## Cu2In2SeS3 [C2]
HSE06 + SOC results
relaxation-time-normalized electrical conductivity of the undoped crystal at 600 K: 0.00014 ×10¹⁸ per Ω m s
relaxation-time-normalized electrical conductivity of the undoped crystal at 900 K: 0.0090 ×10¹⁸ per Ω m s

## BaSr₂As₂ [P3̄m1, no. 164]
r2SCAN + SOC results
relaxation-time-normalized electrical conductivity of the undoped crystal at 900 K: 0.00052 ×10¹⁸ per Ω m s